An O atom (bonded to 3 In; 3.44 Å from the defect) at interstitial H (charge -1; as a hydroxyl; nearest metals Ga at 2.4 Å, In at 2.8 Å, In at 2.8 Å, Ga at 2.9 Å and Zn at 2.9 Å) in amorphous InGaZnO4 of low density (5.53 g/cm³) was studied in HSE06 on r2SCAN geometries (remark: such values missed their lab check; a learned potential made the glass; it may ionize in a larger cell; metals trap two of the electrons, and in HSE06 such forms are almost never as stable as charge +1; includes a lasting rearrangement of the glass), where its quadrupole coupling C_Q of ¹⁷O equals 5.04 MHz.